Calculated properties

Q: What does DD-r2SCAN give for Cd on Zr's site in monoclinic ZrO2 (P21/c) (net spin 1 μB at charge -1 and 0 μB at charge -2) (remark: one charge is never the lowest (negative U); such values missed their lab check)?
A: The Franck–Condon shift d_FC in charge state -1, from the geometry of charge state -2 is 1.05 eV, the Huang–Rhys S of the final charge state -1 after a vertical transition at the geometry of charge state -2 is 26, the effective harmonic phonon energy of the q = -1 potential energy curve in the -1/-2 configuration coordinate diagram is 34 meV, the Franck–Condon shift d_FC in charge state -2, from the geometry of charge state -1 is 1.35 eV, the Huang–Rhys S of the final charge state -2 after a vertical transition at the geometry of charge state -1 is 33 and the effective harmonic phonon energy of the q = -2 potential energy curve in the -1/-2 configuration coordinate diagram is 37 meV.

Q: What does HISS give for a platinum–lithium defect pair (Pt(Si)–Liᵢ) in diamond cubic Si (Fd3̄m, cubic) (total magnetic moment 0 μB for q = +1 and 1 μB for q = 0) (remark: the spin is unsure; such values missed their lab check)?
A: The Franck–Condon shift d_FC in charge state +1, from the geometry of charge state 0 is 0.12 eV, the Huang–Rhys S of the final charge state +1 after a vertical transition at the geometry of charge state 0 is 5.8, the effective harmonic phonon energy of the q = +1 potential energy curve in the +1/0 configuration coordinate diagram is 20 meV, the Franck–Condon shift d_FC in charge state 0, from the geometry of charge state +1 is 0.11 eV, the Huang–Rhys S of the final charge state 0 after a vertical transition at the geometry of charge state +1 is 5.7 and the effective harmonic phonon energy of the q = 0 potential energy curve in the +1/0 configuration coordinate diagram is 20 meV.

Q: What does HSE give for Au on Al's site in wurtzite AlN (P63mc) (net spin 1 μB at charge -1 and 0 μB at charge -2) (remark: such values missed their lab check)?
A: The Franck–Condon shift d_FC in charge state -1, from the geometry of charge state -2 is 0.65 eV, the Huang–Rhys S of the final charge state -1 after a vertical transition at the geometry of charge state -2 is 21, the effective harmonic phonon energy of the q = -1 potential energy curve in the -1/-2 configuration coordinate diagram is 23 meV, the Franck–Condon shift d_FC in charge state -2, from the geometry of charge state -1 is 0.72 eV, the Huang–Rhys S of the final charge state -2 after a vertical transition at the geometry of charge state -1 is 26 and the effective harmonic phonon energy of the q = -2 potential energy curve in the -1/-2 configuration coordinate diagram is 21 meV.

Q: What does r²SCAN give for a nickel-for-silicon substitution (NiSi) in sinoite (N₂OSi₂) (total magnetic moment 4 μB for q = 0 and 3 μB for q = -1) (remark: the spin is unsure; such values missed their lab check)?
A: The Franck–Condon shift d_FC in charge state 0, from the geometry of charge state -1 is 0.53 eV, the Huang–Rhys S of the final charge state 0 after a vertical transition at the geometry of charge state -1 is 6.8, the effective harmonic phonon energy of the q = 0 potential energy curve in the 0/-1 configuration coordinate diagram is 58 meV, the Franck–Condon shift d_FC in charge state -1, from the geometry of charge state 0 is 0.59 eV, the Huang–Rhys S of the final charge state -1 after a vertical transition at the geometry of charge state 0 is 7.3 and the effective harmonic phonon energy of the q = -1 potential energy curve in the 0/-1 configuration coordinate diagram is 63 meV.

Q: What does HSE give for a lithium-for-aluminum substitution (LiAl) in alpha-Al₂O₃ (total magnetic moment 1 μB for q = +1 and 0 μB for q = 0) (remark: from an extrapolated curve; such values missed their lab check)?
A: The Franck–Condon shift d_FC in charge state +1, from the geometry of charge state 0 is 1.22 eV and the Huang–Rhys S of the final charge state +1 after a vertical transition at the geometry of charge state 0 is 18.

Task: estimate the DD-r2SCAN result for a boron–calcium defect pair (BGa–CaGa) in wurtzite GaN (total magnetic moment 2 μB for q = +1 and 1 μB for q = 0) (remark: the same atoms are lower as another defect; from an extrapolated curve; such values missed their lab check).
Answer: Franck–Condon shift d_FC in charge state +1, from the geometry of charge state 0 0.52 eV and Huang–Rhys S of the final charge state +1 after a vertical transition at the geometry of charge state 0 13

Q: What does HISS give for an arsenic-for-oxygen substitution (AsO) in bixbyite In₂O₃ (spin state with total moment 0 μB for defect charge +3 and 1 μB for defect charge +2, metastable form of the defect at charge +3) (remark: it has rearranged away from the named sites; a lower electronic state was found; one charge is never the lowest (negative U); from an extrapolated curve; such values missed their lab check)?
A: The Franck–Condon shift d_FC in charge state +2, from the geometry of charge state +3 is 2.06 eV.

Task: estimate the HISS result for a copper-for-zinc substitution (CuZn) in zinc-blende SeZn (F4̄3m, cubic) (total magnetic moment 1 μB for q = 0 and 0 μB for q = -1) (remark: such values missed their lab check).
Answer: Franck–Condon shift d_FC in charge state 0, from the geometry of charge state -1 0.22 eV, Huang–Rhys S of the final charge state 0 after a vertical transition at the geometry of charge state -1 12, effective harmonic phonon energy of the q = 0 potential energy curve in the 0/-1 configuration coordinate diagram 15 meV, Franck–Condon shift d_FC in charge state -1, from the geometry of charge state 0 0.23 eV, Huang–Rhys S of the final charge state -1 after a vertical transition at the geometry of charge state 0 12 and effective harmonic phonon energy of the q = -1 potential energy curve in the 0/-1 configuration coordinate diagram 16 meV

Task: estimate the HSE result for a scandium-for-lanthanum substitution (ScLa) in hexagonal La₂O₃ (P3̄m1, trigonal) (total magnetic moment 1 μB for q = +1 and 0 μB for q = 0) (remark: from an extrapolated curve; such values missed their lab check).
Answer: Franck–Condon shift d_FC in charge state +1, from the geometry of charge state 0 0.93 eV and Huang–Rhys S of the final charge state +1 after a vertical transition at the geometry of charge state 0 33

Q: What does HISS give for a phosphorus vacancy (VP) in zinc-blende GaP (F4̄3m, cubic) (total magnetic moment 0 μB for q = +1 and 1 μB for q = 0) (remark: one charge is never the lowest (negative U); such values missed their lab check)?
A: The Franck–Condon shift d_FC in charge state +1, from the geometry of charge state 0 is 0.50 eV and the Franck–Condon shift d_FC in charge state 0, from the geometry of charge state +1 is 0.38 eV.

Task: estimate the r²SCAN result for an osmium-for-tin substitution (OsSn) in cassiterite (O₂Sn) (spin state with total moment 2 μB for defect charge +2 and 3 μB for defect charge +1, metastable form of the defect at charge +2) (remark: a lower electronic state was found; such values missed their lab check).
Answer: Franck–Condon shift d_FC in charge state +2, from the geometry of charge state +1 0.67 eV, Huang–Rhys S of the final charge state +2 after a vertical transition at the geometry of charge state +1 12, effective harmonic phonon energy of the q = +2 potential energy curve in the +2/+1 configuration coordinate diagram 45 meV, Franck–Condon shift d_FC in charge state +1, from the geometry of charge state +2 0.72 eV, Huang–Rhys S of the final charge state +1 after a vertical transition at the geometry of charge state +2 13 and effective harmonic phonon energy of the q = +1 potential energy curve in the +2/+1 configuration coordinate diagram 47 meV

Q: What does HSE give for interstitial boron (Bᵢ) in BN (F4̄3m, cubic) (spin state with total moment 0 μB for defect charge +1 and 1 μB for defect charge 0, metastable form of the defect at charge 0) (remark: such values missed their lab check)?
A: The Franck–Condon shift d_FC in charge state +1, from the geometry of charge state 0 is 0.79 eV, the Huang–Rhys S of the final charge state +1 after a vertical transition at the geometry of charge state 0 is 8.0, the effective harmonic phonon energy of the q = +1 potential energy curve in the +1/0 configuration coordinate diagram is 90 meV, the Franck–Condon shift d_FC in charge state 0, from the geometry of charge state +1 is 0.51 eV, the Huang–Rhys S of the final charge state 0 after a vertical transition at the geometry of charge state +1 is 5.6 and the effective harmonic phonon energy of the q = 0 potential energy curve in the +1/0 configuration coordinate diagram is 78 meV.

Q: What does HSE give for a nitrogen-for-sulfur substitution (NS) in zinc-blende SZn (F4̄3m, cubic) (total magnetic moment 0 μB for q = +1 and 1 μB for q = 0) (remark: it has rearranged away from the named sites; such values missed their lab check)?
A: The Franck–Condon shift d_FC in charge state 0, from the geometry of charge state +1 is 3.25 eV.

Q: What does HISS give for a gallium–indium defect pair (GaGe–InGe) in Ge-I (total magnetic moment 0 μB for q = 0 and 1 μB for q = -1) (remark: the pair isn't bound at some charges; such values missed their lab check)?
A: The Franck–Condon shift d_FC in charge state 0, from the geometry of charge state -1 is 0.15 eV, the Huang–Rhys S of the final charge state 0 after a vertical transition at the geometry of charge state -1 is 12, the effective harmonic phonon energy of the q = 0 potential energy curve in the 0/-1 configuration coordinate diagram is 13 meV, the Franck–Condon shift d_FC in charge state -1, from the geometry of charge state 0 is 0.25 eV, the Huang–Rhys S of the final charge state -1 after a vertical transition at the geometry of charge state 0 is 13 and the effective harmonic phonon energy of the q = -1 potential energy curve in the 0/-1 configuration coordinate diagram is 19 meV.

Task: estimate the HSE result for an aluminum–vacancy defect pair (AlHf–VO) in baddeleyite-type HfO₂ (O site type: 4 × Hf at mean 2.20 Å, spin polarization 0 μB at q = -1 and 1 μB at q = -2) (remark: the pair isn't bound at some charges; such values missed their lab check).
Answer: Franck–Condon shift d_FC in charge state -1, from the geometry of charge state -2 0.87 eV, Huang–Rhys S of the final charge state -1 after a vertical transition at the geometry of charge state -2 24, effective harmonic phonon energy of the q = -1 potential energy curve in the -1/-2 configuration coordinate diagram 29 meV and effective harmonic phonon energy of the q = -2 potential energy curve in the -1/-2 configuration coordinate diagram 28 meV

Q: What does HISS give for Cl on C's site in C (Fd-3m) (net spin 2 μB at charge -1 and 1 μB at charge -2) (remark: such values missed their lab check)?
A: The Franck–Condon shift d_FC in charge state -1, from the geometry of charge state -2 is 0.20 eV, the Huang–Rhys S of the final charge state -1 after a vertical transition at the geometry of charge state -2 is 2.7, the effective harmonic phonon energy of the q = -1 potential energy curve in the -1/-2 configuration coordinate diagram is 74 meV, the Franck–Condon shift d_FC in charge state -2, from the geometry of charge state -1 is 0.23 eV, the Huang–Rhys S of the final charge state -2 after a vertical transition at the geometry of charge state -1 is 2.9 and the effective harmonic phonon energy of the q = -2 potential energy curve in the -1/-2 configuration coordinate diagram is 78 meV.

Task: estimate the r²SCAN result for an antimony-for-yttrium substitution (SbY) in cubic O₃Y₂ (Y site type: 6 × O at mean 2.28 Å, spin polarization 1 μB at q = -3 and 0 μB at q = -4) (remark: it has rearranged away from the named sites; one charge is never the lowest (negative U); the same atoms are lower as another defect; such values missed their lab check).
Answer: Franck–Condon shift d_FC in charge state -3, from the geometry of charge state -4 0.97 eV, Huang–Rhys S of the final charge state -3 after a vertical transition at the geometry of charge state -4 33, effective harmonic phonon energy of the q = -3 potential energy curve in the -3/-4 configuration coordinate diagram 23 meV, Franck–Condon shift d_FC in charge state -4, from the geometry of charge state -3 1.00 eV, Huang–Rhys S of the final charge state -4 after a vertical transition at the geometry of charge state -3 31 and effective harmonic phonon energy of the q = -4 potential energy curve in the -3/-4 configuration coordinate diagram 26 meV

Task: estimate the HISS result for a zinc–vacancy defect pair (ZnGa–VGa) in GaInO₄Zn (P2/m, monoclinic) (ordered-cation model, N↑ − N↓ equivalent to 4 μB at q = +2 and 3 μB at q = +1) (remark: the same atoms are lower as another defect; such values missed their lab check).
Answer: Franck–Condon shift d_FC in charge state +2, from the geometry of charge state +1 1.02 eV, Huang–Rhys S of the final charge state +2 after a vertical transition at the geometry of charge state +1 43, effective harmonic phonon energy of the q = +2 potential energy curve in the +2/+1 configuration coordinate diagram 20 meV, Franck–Condon shift d_FC in charge state +1, from the geometry of charge state +2 1.52 eV, Huang–Rhys S of the final charge state +1 after a vertical transition at the geometry of charge state +2 48 and effective harmonic phonon energy of the q = +1 potential energy curve in the +2/+1 configuration coordinate diagram 29 meV

Task: estimate the HISS result for a phosphorus–hydrogen defect pair (P(Si)–Hᵢ) in quartz (O₂Si) (P3₂21, trigonal) (spin state with total moment 1 μB for defect charge -1 and 0 μB for defect charge -2, metastable form of the defect at charge -2) (remark: one charge is never the lowest (negative U); a lower electronic state was found; the pair isn't bound at some charges; such values missed their lab check).
Answer: Franck–Condon shift d_FC in charge state -1, from the geometry of charge state -2 2.76 eV and Franck–Condon shift d_FC in charge state -2, from the geometry of charge state -1 2.41 eV

Task: estimate the HSE result for a selenium-for-oxygen substitution (SeO) in beta-Ga₂O₃ (O site type: 4 × Ga at mean 2.01 Å, spin polarization 1 μB at q = +5 and 0 μB at q = +4) (remark: it has rearranged away from the named sites; one charge is never the lowest (negative U); an unsure charge correction; such values missed their lab check).
Answer: Franck–Condon shift d_FC in charge state +5, from the geometry of charge state +4 1.21 eV, Huang–Rhys S of the final charge state +5 after a vertical transition at the geometry of charge state +4 35, effective harmonic phonon energy of the q = +5 potential energy curve in the +5/+4 configuration coordinate diagram 29 meV, Franck–Condon shift d_FC in charge state +4, from the geometry of charge state +5 1.47 eV, Huang–Rhys S of the final charge state +4 after a vertical transition at the geometry of charge state +5 40 and effective harmonic phonon energy of the q = +4 potential energy curve in the +5/+4 configuration coordinate diagram 32 meV

Task: estimate the HISS result for a scandium–vacancy defect pair (ScSi–VSi) in 4H-CSi (P6₃mc, hexagonal) (Si_h–Si_k site pair, M(q = -2) = 3 μ_B, M(q = -3) = 2 μ_B) (remark: the same atoms are lower as another defect; the spin is unsure; the pair isn't bound at some charges; such values missed their lab check).
Answer: Franck–Condon shift d_FC in charge state -2, from the geometry of charge state -3 0.47 eV, Huang–Rhys S of the final charge state -2 after a vertical transition at the geometry of charge state -3 12, effective harmonic phonon energy of the q = -2 potential energy curve in the -2/-3 configuration coordinate diagram 33 meV, Franck–Condon shift d_FC in charge state -3, from the geometry of charge state -2 0.49 eV, Huang–Rhys S of the final charge state -3 after a vertical transition at the geometry of charge state -2 12 and effective harmonic phonon energy of the q = -3 potential energy curve in the -2/-3 configuration coordinate diagram 35 meV

Q: What does HSE give for Co on Ti's site in anatase TiO2 (I41/amd) (net spin 1 μB at charge 0 and 2 μB at charge -1, in a metastable form at charge -1) (remark: the same atoms are lower as another defect; a lower electronic state was found; such values missed their lab check)?
A: The Franck–Condon shift d_FC in charge state 0, from the geometry of charge state -1 is 0.98 eV, the Huang–Rhys S of the final charge state 0 after a vertical transition at the geometry of charge state -1 is 17, the effective harmonic phonon energy of the q = 0 potential energy curve in the 0/-1 configuration coordinate diagram is 52 meV, the Franck–Condon shift d_FC in charge state -1, from the geometry of charge state 0 is 1.03 eV, the Huang–Rhys S of the final charge state -1 after a vertical transition at the geometry of charge state 0 is 18 and the effective harmonic phonon energy of the q = -1 potential energy curve in the 0/-1 configuration coordinate diagram is 50 meV.

Q: What does HISS give for a nitrogen–hydrogen defect pair (N(As)–Hᵢ) in ZB AsGa (spin state with total moment 1 μB for defect charge 0 and 0 μB for defect charge -1, metastable form of the defect at charge 0) (remark: such values missed their lab check)?
A: The Franck–Condon shift d_FC in charge state -1, from the geometry of charge state 0 is 0.83 eV.

Task: estimate the r²SCAN result for a gold-for-hafnium substitution (AuHf) in ordered Hf₀.₅Zr₀.₅O₂ (Pc, monoclinic) (total magnetic moment 0 μB for q = +1 and 1 μB for q = 0) (remark: such values missed their lab check).
Answer: Franck–Condon shift d_FC in charge state +1, from the geometry of charge state 0 0.98 eV, Huang–Rhys S of the final charge state +1 after a vertical transition at the geometry of charge state 0 27, effective harmonic phonon energy of the q = +1 potential energy curve in the +1/0 configuration coordinate diagram 30 meV, Franck–Condon shift d_FC in charge state 0, from the geometry of charge state +1 1.42 eV, Huang–Rhys S of the final charge state 0 after a vertical transition at the geometry of charge state +1 51 and effective harmonic phonon energy of the q = 0 potential energy curve in the +1/0 configuration coordinate diagram 24 meV